DFT results

intermediate 2 of the OH⁻-induced Si-Si bond cleavage of Si(SiH₃)(OH)₂-SiH₃, a cluster model of silicon, in water, 4 further explicit waters, etchant at 1 mol/L, associative path; at this point: with the bond broken and a new group on the center; B3LYP-D4/C-PCM; Si-Si bond distance (bond to the leaving group): 4.239 angstrom
second intermediate in the aqueous cleavage of the Si-Si bond of SiH3-SiH3 (a cluster model of silicon) by OH⁻, 6 further explicit waters, etchant at 1 mol/L, associative path; at this point: with the bond broken and a new group on the center; B3LYP-D4/C-PCM; Si-Si bond distance (bond to the leaving group): 4.271 angstrom; interatomic distance between Si and O in the new bond: 1.659 angstrom; ∠(new ligand–central atom–leaving group): 41 °
first transition state in the aqueous cleavage of the Si-Si bond of SiH2F-SiH3 (a cluster model of silicon) by water (helped by H3PO4), 3 further explicit waters, etchant at 1 mol/L, associative path; at this point: Si-O forms and H transfer; B3LYP-D4/C-PCM; Si-Si bond distance (bond to the leaving group): 2.344 angstrom; absolute value of the imaginary frequency: 166 cm⁻¹; internuclear distance of the nascent Si–O bond: 1.912 angstrom; angle between the incoming and leaving groups at the reaction center: 106 °
first intermediate in the aqueous cleavage of the Si-Si bond of SiF3-SiF3 (a cluster model of silicon) by HF, 3 further explicit waters, etchant at 1 mol/L, associative path; at this point: adduct; B3LYP-D4/C-PCM; Si-Si bond distance (bond to the leaving group): 2.332 angstrom
fourth transition state in the aqueous cleavage of the Si-Si bond of SiH3-SiH3 (a cluster model of silicon) by F⁻, 2 further explicit waters, etchant at 1 mol/L, associative path; at this point: H transfer; B3LYP-D4/C-PCM; Si-Si bond distance (bond to the leaving group): 4.350 angstrom; absolute value of the imaginary frequency: 684 cm⁻¹
the second intermediate in the aqueous cleavage of the Si-Si bond of SiH(OSiH3)(SiH3)-SiH3 (a cluster model of silicon's native oxide) by water (helped by H3PO4), 3 further explicit waters, etchant at 1 mol/L, associative path; at this point: with the bond broken and a new group on the center; B3LYP-D4/C-PCM; Si-Si bond distance (bond to the leaving group): 3.962 angstrom
first intermediate in the aqueous cleavage of the Si-Si bond of Si(OH)F-Si on an edge of a ten-atom cage cut from silicon and capped with H, as on a (100) face (a cluster model of silicon) by HF2⁻ with NH4⁺, 3 further explicit waters, etchant at 1 mol/L, its parts already together, associative path; at this point: adduct; B3LYP-D4/C-PCM; Si-Si bond distance (bond to the leaving group): 2.360 angstrom
third transition state in the aqueous cleavage of the Si-Si bond of SiF3-Si(SiH3)2GeH3 (a cluster model of SiGe) by OH⁻, 3 further explicit waters, etchant at 1 mol/L, associative path; at this point: Si-Si breaks; B3LYP-D4/C-PCM; Si-Si bond distance (bond to the leaving group): 3.280 angstrom; absolute value of the imaginary frequency: 52 cm⁻¹
second transition state in the aqueous oxidation of the Si-Si bond of SiHF-Si on an edge of a ten-atom cage cut from silicon and capped with H, as on a (100) face (a cluster model of silicon) by peracetic acid with HF, 3 further explicit waters, etchant at 1 mol/L, its parts already together, multistep oxidation; at this point: Si-O forms, Si-Si breaks, O-O breaks and H transfer; B3LYP-D4/C-PCM; Si-Si bond distance (bond to the leaving group): 2.453 angstrom; absolute value of the imaginary frequency: 466 cm⁻¹